Q: What does DFT-PBEsol give for Cu2HgGeSSe3 [Cm]?
A: The calculated band gap is 0.00 eV.

Q: What does PET-OMat-S (machine-learned potential) give for BaCa2Br6 [P-31m]?
A: The K0 is 19 GPa.